Computed values

r2SCAN+rVV10 run on SnCl₄ on an otherwise clean Mo(110) surface, coverage 0.89 per nm², reacted: split into Sn (on Mo) and 4 × Cl (on Mo), 4 Sn-Cl bonds opened finished: shortest bond from adsorbate Sn to surface Mo = 2.72 Å, shortest bond from adsorbate Cl to surface Mo = 2.48 Å